DFT results

We ran PET-OMAD-S (machine-learned potential) on Sr2HgAsSb [Cmc21] ((001) biaxial strain, ε = +1%) and found that its strain-induced change in total energy is 1.419 meV atom⁻¹ and its average in-plane normal stress (+ tensile, − compressive) is 0.816 GPa. When a sheet of Ge2S3Te (-0.8% biaxial strain in its plane) is calculated with PET-OMAD-S (machine-learned potential), the strain-induced change in total energy is 1.460 meV atom⁻¹ and the average in-plane stress σ2D (+ tensile, − compressive) is -0.860 N/m. We ran EAM (force field) on TiCoPtAl [Pmma] (+1.5% strain along the [010] axis, no transverse cell relaxation) and found that its strain-induced change in total energy is 2.016 meV atom⁻¹ and its tension-positive uniaxial stress is 2.912 GPa. When orthorhombic caesium lead bromide [Pnma] (+2% [001] uniaxial strain) is calculated with r²SCAN, the strain-induced change in total energy is 0.766 meV atom⁻¹ and the tension-positive uniaxial stress is 0.339 GPa. We ran PET-OMAD-S (machine-learned potential) on YPt2Sn [P63/mmc] (+3% strain along the [1-100] axis, no transverse cell relaxation) and found that its strain-induced change in total energy is 11.35 meV atom⁻¹ and its tension-positive uniaxial stress is 5.857 GPa. When indium mononitride [F-43m] (applied [110]–[001] shear of +2.25%) is calculated with PBEsol+D3(BJ), the strain-induced change in total energy is 1.679 meV atom⁻¹ and the shear stress component is 1.611 GPa. When Ca3V2O8 [C2/m] (-2.25% uniaxial strain along [010]) is calculated with GGA-PBEsol, the strain-induced change in total energy is 2.419 meV atom⁻¹ and the tension-positive uniaxial stress is -2.618 GPa. When CaMn2O5 [Pmmn] (+1% uniaxial strain along [001]) is calculated with SevenNet-0 (machine-learned potential), the strain-induced change in total energy is 0.366 meV atom⁻¹ and the tension-positive uniaxial stress is 1.047 GPa. When Cd4HgS4Te [Cm] ((001) biaxial strain, ε = -0.8%) is calculated with GGA-PBEsol, the strain-induced change in total energy is 0.759 meV atom⁻¹ and the average in-plane normal stress (+ tensile, − compressive) is -0.489 GPa. We ran MACE-MPA-0 (machine-learned potential) on SnCd5Se3TeS2 [Cm] (applied [010]–[100] shear of +3%) and found that its strain-induced change in total energy is 1.307 meV atom⁻¹ and its shear stress component is 0.556 GPa. We ran r²SCAN on A15 V3Ir [Pm-3n] (-2.4% biaxial strain in the (110) plane) and found that its strain-induced change in total energy is 23.66 meV atom⁻¹ and its average in-plane normal stress (+ tensile, − compressive) is -11.86 GPa. We ran SevenNet-l3i5 (machine-learned potential) on TiMoCo6 [P-6m2] ((0001) biaxial strain, ε = -3%) and found that its strain-induced change in total energy is 25.66 meV atom⁻¹ and its average in-plane normal stress (+ tensile, − compressive) is -12.58 GPa. When Hf3Ti3CoSeS [P-6] ((0001) biaxial strain, ε = -1.6%) is calculated with r²SCAN (remark: doubtful), the strain-induced change in total energy is 6.517 meV atom⁻¹. When LaCN2Cl [P21/m] (-3.6% biaxial strain in the (001) plane, other dimensions held) is calculated with revTPSS, the strain-induced change in total energy is 35.01 meV atom⁻¹ and the average in-plane normal stress (+ tensile, − compressive) is -10.34 GPa. We ran PET-OMAD-S (machine-learned potential) on Ca3LaSe4 [Cmmm] (-2.25% [010] uniaxial strain) and found that its strain-induced change in total energy is 5.420 meV atom⁻¹ and its tension-positive uniaxial stress is -3.103 GPa. We ran rev-vdW-DF2 on W2CrSe4Te2 [P3m1] ((0001) biaxial strain, ε = -0.75%) and found that its strain-induced change in total energy is 1.592 meV atom⁻¹ and its average in-plane normal stress (+ tensile, − compressive) is -1.491 GPa. When Nb3CoNi2Si3 [P3m1] ((0001) in-plane biaxial strain of +1%, no out-of-plane cell relaxation) is calculated with PET-OMat-S (machine-learned potential), the strain-induced change in total energy is 3.096 meV atom⁻¹ and the average in-plane normal stress (+ tensile, − compressive) is 3.151 GPa. We ran r²SCAN on Sc4FeAl3 [P4/mmm] ((001) in-plane biaxial strain of +2.4%, no out-of-plane cell relaxation) (remark: doubtful) and found that its strain-induced change in total energy is 12.74 meV atom⁻¹. We ran PET-OMat-S (machine-learned potential) on WMoRuCo5 [C2] (-2.4% strain along the [010] axis, no transverse cell relaxation) and found that its strain-induced change in total energy is 10.33 meV atom⁻¹ and its tension-positive uniaxial stress is -11.75 GPa. We ran rev-vdW-DF2 on Bi3SbSeTe5 [R3m] (+3% biaxial strain in the (0001) plane, other dimensions held) and found that its strain-induced change in total energy is 15.82 meV atom⁻¹ and its average in-plane normal stress (+ tensile, − compressive) is 2.392 GPa. We ran PET-OMat-S (machine-learned potential) on Cu3AsSe4 [P-43m] (-3% strain along the [001] axis, no transverse cell relaxation) and found that its strain-induced change in total energy is 5.023 meV atom⁻¹ and its tension-positive uniaxial stress is -2.442 GPa. When ordered In0.25Al0.75P [Amm2] ((100) biaxial strain, ε = +2%) is calculated with OFR2, the strain-induced change in total energy is 8.392 meV atom⁻¹ and the average in-plane normal stress (+ tensile, − compressive) is 3.195 GPa. When Li7TaO6 [R3] (applied [11-20]–[1-100] shear of +4.5%) is calculated with PET-MAD-S 1.6+D3(BJ) (machine-learned potential), the strain-induced change in total energy is 3.245 meV atom⁻¹ and the shear stress component is 2.556 GPa. We ran DFT-LDA on Na2CdBr4 [Cmmm] (-1.5% [001] uniaxial strain) and found that its strain-induced change in total energy is 0.728 meV atom⁻¹ and its tension-positive uniaxial stress is -0.554 GPa. When gallium monophosphide [R-3m] (applied [11-20]–[1-100] shear of +3%) is calculated with SevenNet-l3i5 (machine-learned potential), the strain-induced change in total energy is 1.729 meV atom⁻¹ and the shear stress component is 0.880 GPa. We ran PET-OMAD-S (machine-learned potential) on ZrMo2SiC4 [P3m1] ((11-20) biaxial strain, ε = +0.5%) and found that its strain-induced change in total energy is 0.500 meV atom⁻¹ and its average in-plane normal stress (+ tensile, − compressive) is 1.326 GPa. We ran PET-OMat-S (machine-learned potential) on 6H-ZnS [P63mc] (+2% biaxial strain in the (10-10) plane, other dimensions held) and found that its strain-induced change in total energy is 7.989 meV atom⁻¹ and its average in-plane normal stress (+ tensile, − compressive) is 3.018 GPa. When TiTaPt2AlCu3 [Pmm2] (-2% biaxial strain in the (001) plane) is calculated with EAM (force field) (remark: doubtful: it relaxed to a cell whose proportions differ from the given one's by over 8%), the strain-induced change in total energy is 5.231 meV atom⁻¹ and the average in-plane normal stress (+ tensile, − compressive) is -3.119 GPa. We ran GGA-PBEsol on ordered Mg0.25Zn0.75O [Pm] (-1.5% [001] uniaxial strain) and found that its strain-induced change in total energy is 1.001 meV atom⁻¹ and its tension-positive uniaxial stress is -1.679 GPa. We ran GGA-PBEsol on tripotassium hexafluoroaluminate [Fm-3m] ((001) in-plane biaxial strain of +2%, no out-of-plane cell relaxation) and found that its strain-induced change in total energy is 3.089 meV atom⁻¹ and its average in-plane normal stress (+ tensile, − compressive) is 1.975 GPa. When Ag5F4I [I4/m] (+1.5% biaxial strain in the (001) plane) is calculated with r²SCAN, the strain-induced change in total energy is 2.516 meV atom⁻¹ and the average in-plane normal stress (+ tensile, − compressive) is 1.767 GPa. We ran PET-OMat-S (machine-learned potential) on Zn7HgSe7Te [P3m1] (-1% [0001] uniaxial strain) and found that its strain-induced change in total energy is 0.660 meV atom⁻¹ and its tension-positive uniaxial stress is -0.850 GPa.